Relaxed structures from a DFT study of P substituting for Cu at the Σ5 (310)[001] symmetric tilt grain boundary in fcc Cu; one P atom per 0.20 nm² of boundary, pulled along its normal at 0 K with the lateral lattice held, 40-site bicrystal 3.6 Å across at its narrowest with boundaries 12 Å apart

They can include metastable forms, forms that only their symmetry keeps from distorting, and reference structures, such as a clean host or a free molecule. Many lattices were held, and may come from another functional. Learned potentials proposed many of the starting structures, and made any amorphous part.

A periodic cell (38 Cu and 2 P atoms), relaxed in r2SCAN with the lattice held, which leaves a tensile stress of 1.8 GPa along z:
40
Lattice="3.5828 0 0 0 5.6649 0 0 0 23.3143" pbc="T T T"
Cu 0.892 1.042 0.02
Cu 2.683 4.96 0.157
Cu 0.891 3.31 1.011
Cu 2.683 1.548 1.597
Cu 0.892 5.505 2.122
Cu 2.683 3.845 2.669
Cu 0.892 2.133 3.258
Cu 2.683 0.428 3.85
Cu 0.891 4.395 4.399
Cu 2.683 2.699 4.971
Cu 0.892 1.001 5.54
Cu 2.683 4.958 6.108
Cu 0.892 3.252 6.68
Cu 2.683 1.541 7.257
Cu 0.891 5.537 7.821
Cu 2.683 3.852 8.355
Cu 0.892 2.08 9.007
Cu 2.683 0.439 9.666
Cu 0.892 4.368 10.053
P 2.683 2.65 10.427
Cu 2.684 4.624 11.677
Cu 0.893 0.705 11.816
Cu 2.684 2.356 12.669
Cu 0.893 4.118 13.254
Cu 2.685 0.161 13.779
Cu 0.893 1.822 14.327
Cu 2.685 3.533 14.915
Cu 0.893 5.238 15.507
Cu 2.685 1.271 16.056
Cu 0.894 2.967 16.629
Cu 2.685 4.666 17.197
Cu 0.894 0.708 17.765
Cu 2.685 2.415 18.337
Cu 0.894 4.126 18.915
Cu 2.685 0.13 19.478
Cu 0.893 1.815 20.012
Cu 2.685 3.586 20.664
Cu 0.893 5.228 21.323
Cu 2.684 1.299 21.71
P 0.894 3.016 22.085

A periodic cell (38 Cu and 2 P atoms), relaxed in r2SCAN with the lattice held, which leaves a tensile stress of 6.9 GPa along z:
40
Lattice="3.5828 0 0 0 5.6649 0 0 0 24.0137" pbc="T T T"
Cu 0.894 1.006 0.021
Cu 2.686 4.952 0.23
Cu 0.894 3.28 1.027
Cu 2.685 1.523 1.662
Cu 0.894 5.487 2.19
Cu 2.686 3.826 2.748
Cu 0.895 2.127 3.354
Cu 2.686 0.423 3.971
Cu 0.895 4.399 4.529
Cu 2.686 2.71 5.116
Cu 0.894 1.017 5.703
Cu 2.686 4.98 6.291
Cu 0.894 3.28 6.875
Cu 2.685 1.577 7.469
Cu 0.894 5.577 8.051
Cu 2.685 3.895 8.597
Cu 0.893 2.132 9.262
Cu 2.684 0.485 9.954
Cu 0.893 4.418 10.344
P 2.684 2.708 10.734
Cu 2.684 4.656 12.028
Cu 0.893 0.709 12.238
Cu 2.683 2.382 13.033
Cu 0.892 4.14 13.668
Cu 2.682 0.176 14.196
Cu 0.891 1.837 14.755
Cu 2.682 3.535 15.36
Cu 0.891 5.238 15.977
Cu 2.683 1.264 16.535
Cu 0.891 2.952 17.122
Cu 2.683 4.645 17.709
Cu 0.891 0.682 18.296
Cu 2.683 2.381 18.881
Cu 0.892 4.085 19.475
Cu 2.683 0.084 20.057
Cu 0.892 1.766 20.602
Cu 2.683 3.529 21.268
Cu 0.892 5.176 21.962
Cu 2.685 1.244 22.35
P 0.894 2.952 22.74

A periodic cell (38 Cu and 2 P atoms), relaxed in r2SCAN with the lattice held, which leaves a tensile stress of 10.6 GPa along z:
40
Lattice="3.5828 0 0 0 5.6649 0 0 0 24.7131" pbc="T T T"
Cu 0.897 0.996 0.022
Cu 2.689 4.987 0.372
Cu 0.897 3.284 1.035
Cu 2.689 1.548 1.727
Cu 0.898 5.508 2.264
Cu 2.689 3.843 2.831
Cu 0.898 2.157 3.452
Cu 2.689 0.46 4.088
Cu 0.898 4.439 4.657
Cu 2.689 2.758 5.256
Cu 0.897 1.072 5.861
Cu 2.689 5.039 6.463
Cu 0.897 3.345 7.061
Cu 2.689 1.648 7.667
Cu 0.897 5.651 8.268
Cu 2.688 3.979 8.823
Cu 0.897 2.214 9.493
Cu 2.688 0.56 10.239
Cu 0.896 4.487 10.628
P 2.688 2.799 11.005
Cu 2.687 4.677 12.38
Cu 0.895 0.685 12.729
Cu 2.686 2.389 13.391
Cu 0.895 4.125 14.084
Cu 2.686 0.165 14.621
Cu 0.894 1.83 15.188
Cu 2.685 3.516 15.809
Cu 0.894 5.214 16.446
Cu 2.685 1.234 17.014
Cu 0.894 2.915 17.614
Cu 2.685 4.601 18.218
Cu 0.894 0.633 18.82
Cu 2.685 2.328 19.418
Cu 0.894 4.024 20.025
Cu 2.685 0.022 20.626
Cu 0.894 1.695 21.18
Cu 2.685 3.46 21.851
Cu 0.894 5.113 22.595
Cu 2.686 1.186 22.984
P 0.894 2.874 23.363

A periodic cell (38 Cu and 2 P atoms), relaxed in r2SCAN with the lattice held, which leaves a tensile stress of 13.0 GPa along z:
40
Lattice="3.5828 0 0 0 5.6649 0 0 0 25.4126" pbc="T T T"
Cu 0.897 1.013 0.027
Cu 2.69 5.04 0.557
Cu 0.899 3.311 1.089
Cu 2.691 1.606 1.805
Cu 0.901 5.564 2.359
Cu 2.693 3.886 2.942
Cu 0.902 2.206 3.57
Cu 2.695 0.516 4.218
Cu 0.904 4.499 4.793
Cu 2.696 2.823 5.4
Cu 0.905 1.14 6.021
Cu 2.697 5.11 6.635
Cu 0.905 3.422 7.238
Cu 2.697 1.73 7.851
Cu 0.905 0.067 8.469
Cu 2.696 4.065 9.036
Cu 0.904 2.304 9.702
Cu 2.695 0.635 10.442
Cu 0.902 4.56 10.9
P 2.694 2.892 11.238
Cu 2.689 4.66 12.735
Cu 0.896 0.633 13.27
Cu 2.686 2.363 13.8
Cu 0.894 4.067 14.514
Cu 2.685 0.109 15.068
Cu 0.892 1.788 15.651
Cu 2.683 3.468 16.279
Cu 0.89 5.158 16.926
Cu 2.681 1.174 17.5
Cu 0.889 2.85 18.107
Cu 2.68 4.533 18.727
Cu 0.888 0.564 19.341
Cu 2.68 2.253 19.944
Cu 0.888 3.944 20.557
Cu 2.68 5.608 21.174
Cu 0.889 1.609 21.742
Cu 2.68 3.371 22.408
Cu 0.89 5.04 23.148
Cu 2.683 1.115 23.605
P 0.891 2.785 23.946

A periodic cell (38 Cu and 2 P atoms), relaxed in r2SCAN with the lattice held, which leaves a tensile stress of 10.4 GPa along z:
40
Lattice="3.5828 0 0 0 5.6649 0 0 0 26.112" pbc="T T T"
Cu 0.89 1.389 0.178
Cu 2.68 5.396 0.854
Cu 0.887 3.677 1.46
Cu 2.679 1.993 1.981
Cu 0.886 0.306 2.558
Cu 2.677 4.26 3.188
Cu 0.886 2.559 3.793
Cu 2.677 0.879 4.408
Cu 0.886 4.864 4.971
Cu 2.677 3.175 5.573
Cu 0.886 1.483 6.185
Cu 2.677 5.451 6.794
Cu 0.886 3.765 7.368
Cu 2.678 2.073 7.962
Cu 0.888 0.388 8.595
Cu 2.68 4.403 9.172
Cu 0.89 2.638 9.769
Cu 2.682 0.96 10.429
Cu 0.894 4.84 11.133
P 2.684 3.199 11.239
Cu 2.701 4.294 13.224
Cu 0.912 0.285 13.886
Cu 2.704 2.002 14.496
Cu 0.913 3.686 15.022
Cu 2.704 5.374 15.598
Cu 0.914 1.416 16.225
Cu 2.705 3.116 16.831
Cu 0.914 4.796 17.447
Cu 2.705 0.809 18.01
Cu 0.914 2.496 18.612
Cu 2.706 4.187 19.223
Cu 0.914 0.218 19.834
Cu 2.705 1.903 20.407
Cu 0.913 3.592 21
Cu 2.704 5.277 21.632
Cu 0.913 1.262 22.212
Cu 2.703 3.025 22.812
Cu 0.912 4.699 23.457
Cu 2.7 0.823 24.168
P 0.909 2.458 24.286

A periodic cell (38 Cu and 2 P atoms), relaxed in r2SCAN with the lattice held, which leaves a tensile stress of 10.2 GPa along z:
40
Lattice="3.5828 0 0 0 5.6649 0 0 0 27.5109" pbc="T T T"
Cu 0.888 1.777 0.361
Cu 2.677 0.15 1.245
Cu 0.885 4.106 1.801
Cu 2.676 2.444 2.243
Cu 0.884 0.778 2.863
Cu 2.676 4.702 3.522
Cu 0.884 3.01 4.117
Cu 2.675 1.338 4.709
Cu 0.884 5.325 5.285
Cu 2.674 3.636 5.891
Cu 0.883 1.941 6.498
Cu 2.675 0.249 7.099
Cu 0.884 4.229 7.69
Cu 2.676 2.553 8.272
Cu 0.885 0.856 8.885
Cu 2.677 4.853 9.479
Cu 0.885 3.077 10.123
Cu 2.677 1.457 10.67
Cu 0.887 5.278 11.252
P 2.681 3.726 11.725
Cu 2.705 3.888 14.116
Cu 0.917 5.515 15
Cu 2.709 1.559 15.555
Cu 0.917 3.221 15.999
Cu 2.71 4.888 16.618
Cu 0.919 0.963 17.276
Cu 2.71 2.655 17.872
Cu 0.919 4.327 18.464
Cu 2.71 0.34 19.04
Cu 0.918 2.03 19.646
Cu 2.71 3.724 20.253
Cu 0.918 5.416 20.854
Cu 2.709 1.436 21.445
Cu 0.918 3.112 22.027
Cu 2.709 4.808 22.64
Cu 0.917 0.812 23.233
Cu 2.708 2.589 23.88
Cu 0.917 4.209 24.425
Cu 2.707 0.386 25.006
P 0.913 1.938 25.48

A periodic cell (38 Cu and 2 P atoms), relaxed in r2SCAN with the lattice held, which leaves a tensile stress of 10.5 GPa along z:
40
Lattice="3.5828 0 0 0 5.6649 0 0 0 25.7623" pbc="T T T"
Cu 0.897 1.281 0.123
Cu 2.686 5.29 0.731
Cu 0.894 3.568 1.334
Cu 2.686 1.879 1.901
Cu 0.894 0.184 2.469
Cu 2.685 4.151 3.08
Cu 0.892 2.454 3.688
Cu 2.684 0.772 4.312
Cu 0.892 4.756 4.875
Cu 2.683 3.072 5.477
Cu 0.892 1.383 6.089
Cu 2.684 5.351 6.697
Cu 0.892 3.665 7.274
Cu 2.684 1.972 7.873
Cu 0.893 0.294 8.503
Cu 2.684 4.309 9.072
Cu 0.894 2.545 9.682
Cu 2.685 0.863 10.368
Cu 0.896 4.771 11.022
P 2.687 3.107 11.145
Cu 2.697 4.397 13.008
Cu 0.907 0.39 13.621
Cu 2.699 2.112 14.226
Cu 0.907 3.801 14.788
Cu 2.699 5.496 15.356
Cu 0.908 1.53 15.97
Cu 2.7 3.228 16.577
Cu 0.909 4.91 17.201
Cu 2.7 0.926 17.763
Cu 0.909 2.61 18.365
Cu 2.7 4.3 18.978
Cu 0.909 0.332 19.586
Cu 2.7 2.019 20.163
Cu 0.908 3.713 20.761
Cu 2.699 5.391 21.391
Cu 0.907 1.376 21.959
Cu 2.698 3.141 22.569
Cu 0.907 4.824 23.26
Cu 2.696 0.915 23.907
P 0.905 2.58 24.031

A periodic cell (38 Cu and 2 P atoms), relaxed in r2SCAN with the lattice held, which leaves a tensile stress of 12.8 GPa along z:
40
Lattice="3.5828 0 0 0 5.6649 0 0 0 25.5874" pbc="T T T"
Cu 0.898 1.072 0.039
Cu 2.689 5.096 0.617
Cu 0.896 3.361 1.157
Cu 2.687 1.664 1.832
Cu 0.895 5.625 2.391
Cu 2.686 3.938 2.986
Cu 0.894 2.254 3.61
Cu 2.684 0.566 4.254
Cu 0.893 4.55 4.826
Cu 2.683 2.872 5.435
Cu 0.891 1.188 6.054
Cu 2.682 5.158 6.669
Cu 0.891 3.47 7.267
Cu 2.682 1.778 7.878
Cu 0.89 0.112 8.501
Cu 2.682 4.115 9.07
Cu 0.89 2.352 9.722
Cu 2.682 0.679 10.458
Cu 0.891 4.603 10.956
P 2.682 2.939 11.241
Cu 2.686 4.607 12.832
Cu 0.896 0.583 13.41
Cu 2.688 2.316 13.947
Cu 0.897 4.014 14.624
Cu 2.689 0.054 15.183
Cu 0.898 1.74 15.777
Cu 2.69 3.425 16.401
Cu 0.9 5.113 17.044
Cu 2.692 1.129 17.617
Cu 0.901 2.807 18.224
Cu 2.693 4.491 18.844
Cu 0.902 0.521 19.459
Cu 2.694 2.21 20.057
Cu 0.903 3.902 20.669
Cu 2.695 5.567 21.292
Cu 0.903 1.564 21.86
Cu 2.694 3.327 22.513
Cu 0.903 4.999 23.251
Cu 2.693 1.076 23.748
P 0.902 2.738 24.032

A periodic cell (38 Cu and 2 P atoms), relaxed in PBEsol with the lattice held, which leaves a tensile stress of 1.9 GPa along z:
40
Lattice="3.5692 0 0 0 5.6434 0 0 0 23.2259" pbc="T T T"
Cu 0.893 1.006 0.01
Cu 2.678 4.883 0.088
Cu 0.893 3.269 1.014
Cu 2.678 1.515 1.573
Cu 0.893 5.458 2.103
Cu 2.678 3.804 2.653
Cu 0.893 2.094 3.24
Cu 2.678 0.399 3.824
Cu 0.893 4.351 4.375
Cu 2.678 2.661 4.946
Cu 0.893 0.969 5.513
Cu 2.678 4.913 6.079
Cu 0.893 3.214 6.651
Cu 2.678 1.511 7.226
Cu 0.894 5.49 7.787
Cu 2.678 3.807 8.324
Cu 0.894 2.051 8.975
Cu 2.678 0.419 9.609
Cu 0.893 4.332 10.016
P 2.678 2.624 10.4
Cu 2.678 4.631 11.623
Cu 0.893 0.753 11.703
Cu 2.678 2.368 12.626
Cu 0.893 4.122 13.185
Cu 2.678 0.179 13.716
Cu 0.893 1.833 14.266
Cu 2.678 3.542 14.853
Cu 0.893 5.238 15.437
Cu 2.678 1.286 15.988
Cu 0.893 2.975 16.559
Cu 2.678 4.668 17.126
Cu 0.893 0.724 17.692
Cu 2.678 2.423 18.264
Cu 0.893 4.126 18.839
Cu 2.678 0.148 19.4
Cu 0.893 1.83 19.937
Cu 2.678 3.586 20.587
Cu 0.893 5.219 21.221
Cu 2.678 1.306 21.63
P 0.893 3.013 22.012

A periodic cell (38 Cu and 2 P atoms), relaxed in PBEsol with the lattice held, which leaves a tensile stress of 7.3 GPa along z:
40
Lattice="3.5692 0 0 0 5.6434 0 0 0 23.9227" pbc="T T T"
Cu 0.885 0.971 0.011
Cu 2.669 4.867 0.132
Cu 0.885 3.236 1.033
Cu 2.67 1.481 1.636
Cu 0.885 5.435 2.168
Cu 2.669 3.779 2.734
Cu 0.884 2.082 3.336
Cu 2.669 0.388 3.943
Cu 0.884 4.348 4.506
Cu 2.669 2.664 5.094
Cu 0.884 0.978 5.676
Cu 2.669 4.928 6.263
Cu 0.885 3.235 6.847
Cu 2.67 1.54 7.44
Cu 0.885 5.522 8.018
Cu 2.67 3.842 8.57
Cu 0.885 2.097 9.234
Cu 2.669 0.46 9.897
Cu 0.885 4.376 10.308
P 2.669 2.674 10.715
Cu 2.669 4.669 11.973
Cu 0.884 0.772 12.094
Cu 2.67 2.404 12.993
Cu 0.885 4.159 13.598
Cu 2.67 0.205 14.13
Cu 0.885 1.861 14.696
Cu 2.67 3.558 15.298
Cu 0.886 5.252 15.905
Cu 2.67 1.292 16.467
Cu 0.885 2.976 17.055
Cu 2.67 4.662 17.638
Cu 0.886 0.712 18.224
Cu 2.67 2.405 18.809
Cu 0.886 4.1 19.401
Cu 2.67 0.118 19.979
Cu 0.885 1.798 20.531
Cu 2.671 3.544 21.196
Cu 0.886 5.18 21.857
Cu 2.67 1.265 22.269
P 0.886 2.966 22.677
